## 4H-CSi, (10-10)-oriented surface, 10.7 Å film, hydrogen-capped
GGA-PBE results
distance between the slab's top and bottom atomic planes, not counting H: 9.820 Å
closest contact distance among atoms other than hydrogen: 1.887 Å

## HfZrTiN3 (hafnium zirconium titanium nitride) (space group P3m1), neutral Zr monovacancy (V_Zr), 24-atom cell, from the pure elements
revTPSS results
remark: doubtful: it includes the strain energy of another functional's geometry
formation enthalpy: 3.24 eV

## MgAl2 intermetallic (space group P-3m1), (10-11)-oriented surface, 7.6 Å film
BLYP results
remark: doubtful: it includes the strain energy of another functional's geometry
γ_surf: 0.38 J/m2

## PdNi3 intermetallic (space group Pmmn), (1 0 0)-oriented surface, 4.1 Å film
GGA-PBEsol results
γ_surf: 1.94 J/m2